First-principles data

[r²SCAN] interstitial C at the coincidence interface of B20 CoSi(001) with TiN(001), most stable solute position, Γ = 1/0.77 atoms/nm², 4:9 interface supercell, twisted by 0°, TiN lattice strained -2.4% and -2.4% (remark: an idealized interface, with no sites tried inside the TiN; r2SCAN probably overstates its magnetism; the host has moments that may be an artifact; the interface was relaxed in a higher electronic state): shortest C-N distance from the solute = 1.38 Å, Bader charge of the C solute = -0.99 e, Hirshfeld magnetic moment of the C solute = 0.00 μB, Voronoi volume of the C solute = 7.9 Å³